First-principles data

Calculations on BaSrMgSe3 in Pnma, no. 62 with r2SCAN+rVV10 yield an energy above hull of 30 meV/atom, a cohesive energy of 4.41 eV/atom and a density of 4.63 g/cm³.

Calculations on Ni5CuAl6 in Cmmm, no. 65 with r2SCAN yield an interband ε2 (3 eV) of 13 and an interband ε2 (5 eV) of 9.3.